At the HSE06+BSE level, CaMgN3P (Cm, monoclinic) (superlattice period 2 + 2) shows an exciton binding energy (lowest direct state) of 0.693 eV, a 589 nm reflectivity of 13.61 % and an optical constant n at 589 nm of 2.169.
At the HSE06+BSE level, zircon-type O4PSc shows an exciton binding energy (lowest direct state) of 1.106 eV, an optical gap (lowest bright exciton) of 5.894 eV and a n_BSE(589 nm) of 1.932.
According to HSE06+BSE, C3N6Y2 (C2/m, monoclinic) has an exciton binding energy (lowest direct state) of 0.812 eV, an optical gap (lowest bright exciton) of 2.974 eV, a 589 nm reflectivity of 14.05 % and an optical constant n at 589 nm of 2.199.
According to HSE06+BSE, Br6GeLiNaPb (R3, rhombohedral) has an exciton binding energy (lowest direct state) of 0.707 eV, an optical gap (lowest bright exciton) of 3.247 eV and a n_BSE(589 nm) of 2.269.
At the HSE06+BSE level, HfSiO4 (I41/amd) shows an exciton binding energy (lowest direct state) of 1.015 eV, an optical gap (lowest bright exciton) of 6.630 eV and a n_BSE(589 nm) of 1.986.
According to G0W0+BSE, ordered Si0.5Ge0.5O2 (I-4, tetragonal) (superlattice period 3 + 3) has an exciton binding energy (lowest direct state) of 1.642 eV, an optical gap (lowest bright exciton) of 6.329 eV and a n_BSE(589 nm) of 1.556.
At the HSE06+BSE level, GaNb2O8Sc (P2, monoclinic) (superlattice period 1 + 1) shows an exciton binding energy (lowest direct state) of 0.545 eV, an optical gap (lowest bright exciton) of 4.313 eV and a n_BSE(589 nm) of 2.348.
At the HSE06+BSE level, FSeY (C2/m, monoclinic) shows an exciton binding energy (lowest direct state) of 0.412 eV and a n_BSE(589 nm) of 2.386.
According to G0W0+BSE, rock-salt KCl (Fm-3m) has an exciton binding energy (lowest direct state) of 1.113 eV, an optical gap (lowest bright exciton) of 7.299 eV and a n_BSE(589 nm) of 1.583. Experimentally, it has an exciton binding energy of 900 meV (Frenkel exciton) and a refractive index of 1.49 (at 1064 nm).
At the HSE06+BSE level, ordered Rb0.5K0.5O (Aem2, orthorhombic) (superlattice period 1 + 1) shows an exciton binding energy (lowest direct state) of 2.619 eV.
According to HSE06+BSE, scheelite-type GeHfO4 has an exciton binding energy (lowest direct state) of 0.437 eV, an optical gap (lowest bright exciton) of 5.855 eV, a photon energy at which the absorption coefficient reaches 10 μm⁻¹ of 5.707 eV, a 589 nm reflectivity of 12.77 % and an optical constant n at 589 nm of 2.112.
At the HSE06+BSE level, GeO3Zr (R3m, rhombohedral) shows an exciton binding energy (lowest direct state) of 0.509 eV, an optical gap (lowest bright exciton) of 4.355 eV and a n_BSE(589 nm) of 2.347.
According to HSE06+BSE, a two-dimensional (2D) nanosheet of ordered Ga0.5Al0.5Se0.5S0.5 has an exciton binding energy (lowest direct state) of 0.601 eV and an optical gap (lowest bright exciton) of 2.634 eV.
At the HSE06+BSE level, Zr2HfGeO8 (I-4) (1 + 1 superlattice) shows an exciton binding energy (lowest direct state) of 0.675 eV, an optical gap (lowest bright exciton) of 5.363 eV, a 589 nm reflectivity of 14.54 % and an optical constant n at 589 nm of 2.233.